First-principles data

Crystal & Space group & Functional & Remark & Enthalpy of mixing ΔH$_{mix}$ from the Amm2 end members Zn$_3$HgSe$_2$Te$_2$ and Mg$_3$HgSe$_2$Te$_2$ [meV per atom] \\
\hline
ordered Mg$_{0.25}$Zn$_{0.5}$Hg$_{0.25}$Se$_{0.5}$Te$_{0.5}$ & Pm, #6 & LDA & doubtful: it includes the strain energy of another functional's geometry & 10.15 \\